First-principles data

## Hg7Sn [No. 225]
GAM results
remark: without LO-TO splitting
highest phonon wavenumber at q = 0 (without LO–TO splitting): 59 1/cm

## LuMgNO [No. 123], +1% biaxial strain in the (110) plane
HSE06 results
computed lowest direct band-gap energy E_dir: 2.090 eV

## tetragonal manganese mononitride
HSE06 results
atomic volume: 9.4 Å³ per atom

## Rb5AuO2Te [No. 123]
HISS results
computed band gap: 2.75 eV

## MnPb2 [No. 140]
LDA results
remark: not the ground state
elastic tensor component C12: 32.08 GPa
elastic tensor component C13: 33.93 GPa
elastic tensor component C33: 85.49 GPa
elastic tensor component C44: 25.92 GPa
largest normal-mode wavenumber at the simulation cell's Brillouin-zone center: 182.8 1/cm
νH: 0.270

## ordered RbSr0.5Ca0.5As [No. 115]
HSE06 results
computed band gap: 1.73 eV

## Ag2GeMoN4 [No. 82]
r2SCAN results
reciprocal of the direction-averaged inverse hole effective mass: 1.139 m_e

## MnCoNiMg [No. 216]
r2SCAN results
remark: without LO-TO splitting
highest phonon wavenumber at q = 0 (without LO–TO splitting): 342 1/cm

## PtSi2 [No. 225]
MACE-MPA-0 (machine-learned potential) results
E_form: -0.40 eV atom⁻¹

## NaMgAt3 [No. 194], at 3 GPa
r2SCAN results
computed band gap: 1.82 eV

## Nb2Ni [No. 140]
HSE06 results
atomic volume: 15.4 Å³ per atom

## ordered Mg0.25Cd0.75S0.75Se0.25 [No. 8]
PBEsol results
atomic volume: 25.0 Å³ per atom